Calculated properties

[RPBE//rev-vdW-DF2] HCOOH* → CHOH* + O* on Mo(110) already carrying 1.7 × 10¹⁴ C₆H₆/cm², A = 1.75 nm² (remark: the barrier may be too high, as the path starts above the reactants' lowest state; any barrier to entering the layer is left out): energy of the transition state relative to the gas-phase reactant = -0.17 eV
[optB88-vdW//rev-vdW-DF2] reaction Rh(hfac)(CO)2* → Rh(CO)2* + hfac* on Rh(111) precovered with 10.2 Si per nm², 1.57 nm² cell, hfac: hexafluoroacetylacetonate (remark: the same calculation in rev-vdW-DF2 missed its lab check on clean surfaces' barriers): energy of the transition state relative to the gas-phase reactant = -2.87 eV
[rev-vdW-DF2] HCHO* → CH₂* + O* on Ru(0001) already carrying 2.9 × 10¹⁴ CH₂CHCH₂/cm², A = 1.02 nm² (remark: this method missed its lab check on clean surfaces' barriers; any barrier to entering the layer is left out): energy of the transition state relative to the gas-phase reactant = -0.56 eV
[rev-vdW-DF2] reaction Ru(Me-amd)2(CO)2* → Ru(Me-amd)(CO)2* + Me-amd* on Al-terminated RuAl(100) precovered with 2.5 CH3 per nm², 1.61 nm² cell, Me-amd: N,N'-dimethylacetamidinate (remark: this method missed its lab check on clean surfaces' barriers; the barrier may be far too high, as the path may not begin at the reactant's lowest pose; any barrier to entering the layer is left out; DFT didn't follow the whole path): energy of the transition state relative to the gas-phase reactant = -1.89 eV
[RPBE//rev-vdW-DF2] Ir(CH₂CHCH₂)₃* → Ir(CH₂CHCH₂)₂(CH₂CHCH)* + H* on Ir(111) already carrying 5.6 × 10¹⁴ CO/cm², A = 1.61 nm² (remark: the barrier may be too high, as the path starts above the reactants' lowest state; any barrier to entering the layer is left out): energy of the transition state relative to the gas-phase reactant = 1.66 eV
[rev-vdW-DF2] H loss from adsorbed Si₃H₈ to give SiH₃SiH₂SiH₂* and H* on the Co/Si termination of CoSi(100) after preadsorption of 3.4 CO/nm², A = 1.17 nm² (remark: this method missed its lab check on clean surfaces' barriers): energy of the transition state relative to the gas-phase reactant = -2.25 eV
[optB88-vdW//rev-vdW-DF2] dissociation of adsorbed MoO₂Cl₂ into adsorbed MoO₂Cl and adsorbed Cl on the Si-terminated (110) surface of Mo₃Si precovered with 7.4 Cl per nm², A = 1.35 nm² (remark: the same calculation in rev-vdW-DF2 missed its lab check on clean surfaces' barriers; the barrier may be too high, as the path starts above the reactants' lowest state; the layer rearranges into a higher form than its reference, and a lower one may exist; the saddle is mainly another motion than the bond's breaking): energy of the transition state relative to the gas-phase reactant = 0.59 eV, energy of the transition state less that on the clean surface, both relative to the gas = 3.22 eV
[RPBE//rev-vdW-DF2] SiHCl₃* dissociation to SiCl₃* and H* on CH₃-precovered (8.8 nm⁻²), Si-terminated C54-TiSi₂(111), A = 1.36 nm² (remark: the barrier may be too high, as the path starts above the reactants' lowest state; the surface itself rearranges; the layer rearranges into a higher form than its reference, and a lower one may exist; may include a further rebuilding of the surface; a lower path, on which other bonds change too, may exist; the barrier may be too low, as DFT didn't follow the whole path): energy of the transition state relative to the gas-phase reactant = 2.21 eV
[optB88-vdW//rev-vdW-DF2] surface reaction MoO₂Br₂(ad) → MoO₂Br(ad) + Br(ad) on the Si termination of tetragonal MoSi₂(112) in the presence of preadsorbed Si (16.9 atoms per nm²), A = 1.24 nm² (remark: the same calculation in rev-vdW-DF2 missed its lab check on clean surfaces' barriers; the layer has a lower arrangement that the search missed; the surface itself rearranges; counts from the reactant's rearranged layer; the top may be too high, as its layer is in a higher form than the reactant's): energy of the transition state relative to the gas-phase reactant = -2.53 eV, energy of the transition state less that on the clean surface, both relative to the gas = 0.41 eV